First-principles data

## OH* + * → H* + O* on Co/Si-terminated CoSi2(110), with * a surface site
r2SCAN+rVV10//rev-vdW-DF2 results
remark: not checked against measurements
reaction energy (each species adsorbed separately): -0.66 eV

## amorphous SiO2/amorphous InGaZnO4 heterostructure, Ga atom (bonded to 4 O at 1.81 to 1.91 Å; 3.8 Å from the defect's centre; 2.8 Å into the amorphous InGaZnO4 from the interface) at interstitial O (charge +2; 6.2 Å into the amorphous InGaZnO4 from the interface) in a stack
r2SCAN ΔSCF on HSE06 geometries results
remark: atoms' shifts narrowly missed their lab check; one small model of the interface; includes a wider rearrangement of the stack; an unsure alignment; atoms move off their sites
core-level Ga 2p binding-energy shift (relative to the same atom without the defect): 0.29 eV